DFT results

At the r²SCAN+rVV10 level, SiMe4 adsorbed on Si(111), with one Cl on each top Si atom (coverage 0.87 per nm², intact) shows a deformation energy of the surface of 0.00 eV, a deformation energy of the adsorbate of 0.00 eV, an interaction energy of the deformed adsorbate and surface of -0.29 eV and a nonlocal dispersion term of the adsorption energy of -0.22 eV.
At the DFT-r2SCAN level, B on Al's site next to C on N's site in wurtzite AlN (P63mc) (charge 0, C1 but nearly Cs symmetry) shows a bond length B-C (at the defect) of 1.647 Å and a net spin moment of 1 μB.
At the TASK level, interstitial O near the interface of amorphous HfO2 on amorphous In3GaZn2O8 (5.4 Å into the amorphous In3GaZn2O8 from interface 2, bonded to 2 O at charge +2, bonded to 2 In + 1 Zn at charge -2) (remark: one site in one model; its depth differs with its charge; the same calculation in HSE06 missed its lab check) shows an effective correlation energy U (charge +1) of -0.22 eV.
According to rev-vdW-DF2, the reaction Al(N(CH3)2)2(Cp)* → Al(N(CH3)2)(Cp)* + N(CH3)2* on Al/Cu-terminated η2-CuAl(001) (axes b < c < a) (remark: this method puts whole depositions too far uphill; an adsorbate's ring lies on the surface, and has nearly left its metal) has a reaction energy (each species adsorbed separately) of 0.29 eV.
At the LAK on r²SCAN geometries level, an In atom (bonded to 5 O; 3.48 Å from the defect) at an O vacancy holding one H (charge -1; as H on metal; the missing O was bonded to 4 In; nearest metals In at 1.7 Å, In at 1.9 Å, In at 2.6 Å, In at 2.6 Å and In at 4.0 Å) in amorphous In-Ga-Zn-O (In:Ga:Zn = 10:1:1) (remark: such values missed their lab check, which had only other elements; a learned potential made the glass; it may ionize in a larger cell; metals trap two of the electrons, and in HSE06 such forms are almost never as stable as charge +1) shows a quadrupole coupling C_Q of ¹¹⁵In of 139 MHz.
According to PBEsol ΔSCF on HSE06 geometries, a Si atom (bonded to 2 O at 1.65 Å, 1 B at 1.98 Å and 1 Si at 2.41 Å; bonded to the added B; 0.5 Å into the amorphous SiO2 from the interface) at a Si dangling bond (backed by three Si, a centre of the Pb family) with B in place of the Si (charge 0; 1.2 Å into the Si from the interface) in a stack of SiO2 film on the Si(001) substrate in model 3 (remark: atoms' shifts narrowly missed their lab check; one small model of the interface; the frozen core made Si's shifts 12% too large in test molecules) has a core-level Si 2p binding-energy shift (relative to the same atom without the defect) of -0.14 eV, an initial-state part of the Si 2p shift (relative to the same atom without the defect) of -0.08 eV and a final-state (screening) part of the Si 2p shift (relative to the same atom without the defect) of -0.06 eV.
At the DFT-PBEsol level, rhenium cluster (n = 2) on a bare ZrN(100) substrate (lowest form found, unreacted with the surface) (remark: the same calculation in r2SCAN+rVV10 missed its lab check) shows a binding energy per atom against isolated adatoms (positive if bound) of 0.83 eV, an energy to detach one atom as an isolated adatom of 1.65 eV, an energy per atom relative to the bulk metal of 3.14 eV and a binding energy per atom against free atoms (positive if bound) of 5.65 eV.
At the optB88-vdW//rev-vdW-DF2 level, SiF* + * → F* + Si* on Pt(111), with * a surface site (remark: not checked against measurements) shows a reaction energy (each species adsorbed separately) of 2.45 eV.
According to DFT-PBEsol, the band of the Al-O stretch of OH bonded to two Al and Hf (one mode per cell) at the reacting site after the step O-H* + HfI4 → O-HfI3* + HI on OH-terminated α-Al2O3(0001) with 15.3 bridging OH nm⁻² (1.4 nm² cell) (remark: the product may have lower forms) has a mean length of the stretching bonds of 1.868 Å.
According to PBEsol on r²SCAN geometries, an interstitial silicon atom (Si_i) in Ta2AlC (No. 194) (remark: not checked against measurements) has a solution energy (against bulk Si) of 1.68 eV.
According to ωB97M-V//ωB97X-D3(BJ), the gas-phase oxygen transfer IrH(PF3)3 + N2O → IrH(O)(PF3)3 + N2 (remark: this method missed its lab check on transition metals' reaction enthalpies; a species has a lower, rearranged form; strong spin-orbit coupling is left out; a species is a high-lying triplet, not what would really form) has a reaction enthalpy at 298 K of -35.2 kJ/mol, a Gibbs energy of reaction at 100 °C and 1 bar of -35.6 kJ/mol, a Gibbs energy of reaction at 200 °C and 1 bar of -35.6 kJ/mol, a Gibbs energy of reaction at 300 °C and 1 bar of -35.7 kJ/mol and a Gibbs energy of reaction at 400 °C and 1 bar of -35.9 kJ/mol.
According to LAK on r²SCAN geometries, α-Ga2O3 (R-3c) containing 2.6×10²¹ cm⁻³ substitutional Al on Ga sites (6.25% site fraction) (periodic array of neutral dopants, at the undoped r2SCAN lattice, no spin-orbit coupling) (remark: not checked against measurements) has a band velocity relative to the undoped band's (corrected for the array's band folding, conduction band, at the level that one electron per dopant would reach) of 0.99, a spectral weight kept by the unfolded band (conduction band, at the level that one electron per dopant would reach) of 98 %, a share of the band on Al (conduction band, at the level that one electron per dopant would reach) of 0.8 % and a share of the band on the replaced atom before doping (conduction band, at the level that one electron per dopant would reach) of 3.3 %.
At the RPBE on r²SCAN geometries level, La at an Cu site in a-Cu50Zr50 (mean over sites) (remark: not checked against measurements; a learned potential made the glass; some hops differ from the host atom's; only 1 site gave a value; sites were chosen for an easy hop of the host's atom) shows a binding energy to a neighbouring Cu vacancy (positive if they attract) of -0.38 eV.
According to HISS, Cl on O's site in amorphous In-Zn oxide (In:Zn = 1:5) (at an O site originally bonded to Zn at 1.98 Å, Zn at 2.01 Å, In at 2.16 Å, In at 2.23 Å) (remark: a learned potential made the glass; not checked against measurements; one site in one model; may include the glass's own relaxation) has a Fermi level, counted upwards from the conduction band minimum, at which the ion takes two electrons and parts into a neutral O vacancy and a distant ion (charge +1) of 0.68 eV.
According to DFT-HSE06, an interstitial arsenic atom (As_i) in Mg3CdTe4 (No. 215) (an ordered alloy, with the pure elements as reservoirs) (remark: a lower state may be missing; the guest may have taken a host atom's site; not checked against measurements) has a formation energy with Fermi level at valence band top (charge +3) of 0.35 eV.
According to PBEsol on rescaled r²SCAN geometries, B bound to the C vacancy in VC (vanadium carbide) (No. 225) (remark: not checked against measurements; run without spin, though r2SCAN would give the crystal moments) has a log10 of the vacancies per host atom needed to trap half of the B (100 °C) of -11.5, a log10 of the vacancies per host atom needed to trap half of the B (400 °C) of -6.4 and a log10 of the vacancies per host atom needed to trap half of the B (800 °C) of -4.1.
According to transition-state theory on HSE06-D3(BJ)//r²SCAN+rVV10, the ligand transfer Cl* + H(Me2amd) → Me2amd* + HCl (Me2amd = N,N'-dimethylacetamidinate), which hands Me2amd to a top La atom (originally bonded to 8 Cl) on LaCl3 (10-10) (1.96 nm² cell) (remark: r2SCAN+rVV10 missed its lab check on barriers; a lower path may exist; the products lie above the transition state) has a log10 of the rate of crossing the barrier in s⁻¹ (from the gas at 1 Torr, per free site, 350 °C) of -2.6, a log10 of the rate constant of crossing the barrier in s⁻¹ (from the adsorbed state, 150 °C) of -7.1, a log10 of the rate constant of crossing the barrier in s⁻¹ (from the adsorbed state, 250 °C) of -3.3 and a log10 of the rate constant of crossing the barrier in s⁻¹ (from the adsorbed state, 350 °C) of -0.7.
According to HSE06 on r²SCAN geometries, an O atom (bonded to 3 In and 1 Ga; 3.91 Å from the defect) at an O vacancy holding two H (charge +2; as one H on metal and a hydroxyl; the missing O was bonded to 2 In and 2 Ga; nearest metals Ga at 2.0 Å, In at 2.3 Å, Ga at 2.3 Å, In at 3.0 Å and In at 3.3 Å) in amorphous indium-gallium oxide (1:1 In:Ga) (remark: such values missed their lab check; a learned potential made the glass) has a quadrupole coupling C_Q of ¹⁷O of -2.66 MHz.
According to ωB97M-V//ωB97X-D3(BJ), the reactant complex of the gas-phase ligand exchange Ti(N(CH3)2)2Cl2 + Zn(C2H5)2 → Ti(N(CH3)2)2(C2H5)Cl + Zn(C2H5)Cl (singlet) (remark: not checked against measurements) has an enthalpy at 298 K relative to the separated reactants of -32.9 kJ/mol.
According to PBEsol ΔSCF on r²SCAN+rVV10 geometries, a surface Ti atom (bonded to 8 Si, and to Cl and Mo of the adsorbate; level with the adsorbate-free surface's top heavy atom) beside intact adsorbed MoOCl4 on bare C54-phase TiSi2(001) (coverage 0.64 per nm²) (remark: its lab check passed, but had no case like this; the thin slab distorts; the surface is metastable, as it has a lower form; partly dissociated, with a bond stretched by over 18%; its calibration, in a metal, may not carry over; at best metastable, as a reacted form is lower) has a core-level Ti 2p3/2 binding energy (from the Fermi level, calibrated to one measured line) of 454.00 eV.
At the optB88-vdW on rev-vdW-DF2 geometries level, an ordered monolayer of the carboxylic acid C12H24O3 (R-COOH → RCOO* + ½ H2, R = 11-hydroxyundecyl) on unmodified NiAl (110) surface (3.46 molecules per nm², 2 per cell) (remark: this kind of calculation missed its lab check; such changes were mostly too negative; noisy by about 0.05 eV) shows a change in work function on coating of -1.73 eV.
According to B3LYP-D4/C-PCM, the third transition state of the Sc-N bond rupture mechanism in the wet etching of ScN by aqueous HF2⁻ (cluster model ScF2(H2O)-NHSc(OH)2(H2O)) (3 further explicit waters, etchant at 1 mol/L, a path on which the metal first binds the new group; at this point: Sc-N breaks and H transfer) has a Sc-N distance (bond to the leaving group) of 2.929 Å and a magnitude of the imaginary frequency of 218 cm-1.
At the RPBE//rev-vdW-DF2 level, cyclo[CH2CH2CH2CHCH] adsorbed on Rh(100) (remark: the same calculation in rev-vdW-DF2 missed its lab check) shows an adsorption energy (negative if bound) of -0.25 eV and a formation energy (against CH4(g) and H2(g)) of 5.12 eV.
At the r²SCAN-D4/SMD//B3LYP-D4 with no outer waters level, the aqueous conversion of [Y(C3H2O4)(OH)(H2O)4] (pentagonal bipyramidal, singlet, ligand bound by 2 carboxyl O) to [Y(C3H2O4)(OH)(H2O)5] (dodecahedral, singlet, ligand bound by 2 carboxyl O) (balanced by liquid water; ligand, in any protonation state: malonate) (remark: not checked against measurements) shows a standard Gibbs energy change at 25 °C of 10.0 kJ/mol.